Simulation summary

thermal ALD of CoSi on Co/Si-terminated CoSi(100) using Co$_2$(CO)$_8$ and then SiH$_3$Cl, doses: 10 Pa for 2 s then 100 Pa for 10 s, with 5 s purges | a mean-field microkinetic model on RPBE//rev-vdW-DF2 (worse than guessing on published processes) (remark: this model missed its lab check; growth from the precursor alone may be false; the model has no sink for the precursor's carbon, so any that stays limits growth; unlimited, CVD-like growth from an endless supply of gas, off the film's composition, with solid C favoured) | net Co growth per cycle at 100 °C 42 atoms/nm² | net Si growth per cycle at 100 °C 83 atoms/nm² | net Co growth per cycle at 200 °C 30000 atoms/nm² | net Si growth per cycle at 200 °C 59000 atoms/nm² | net Co growth per cycle at 300 °C 170000 atoms/nm² | net Si growth per cycle at 300 °C 340000 atoms/nm²
thermal ALD of CoSi2 on Si-terminated CoSi2(111) from Co(EtCp)2, then SiH3Cl, doses: 10 Pa for 2 s then 100 Pa for 10 s, with 5 s purges | a mean-field microkinetic model on rev-vdW-DF2 (worse than guessing on published processes) (remark: this model missed its lab check; growth from the precursor alone may be false; the model has no sink for the precursor's carbon, so any that stays limits growth; no growth of CoSi2, with solid SiC favoured; that may be false, as this functional puts deposition too far uphill) | net Co growth per cycle at 200 °C 0.00 atoms/nm² | net Si growth per cycle at 200 °C 0.00 atoms/nm²